Calculated properties

compound; space group; functional; electronic permittivity; ionic permittivity; refractive index; birefringence; reflectance below the gap; electronic polarisability [Å³ per formula unit]
half-Heusler IrSbTi; F-43m, #216; r²SCAN; 16.2; 8.09; 4.03; 0.000; 0.363; 11.5